First-principles data

Calculations on the reaction AsH3(g) + H* → AsH2* + H2(g) (exchange with a surface group; the two bonds swap partners) at a surface Si atom that is rebonded to a step on H-terminated Si(001)-(2×1) with rebonded SB steps (4.73 nm² surface cell) with HSE06-D3(BJ)//r2SCAN+rVV10 (remark: not checked against measurements) yield an E_ads before reaction (negative = bound) of -0.37 eV, a ΔE_rxn from the separated reactants to the separated products of -0.50 eV, a reaction energy to the adsorbed product state, referenced to the separated reactants, before desorption of -0.57 eV and a ΔE_des of the gaseous product of 0.07 eV.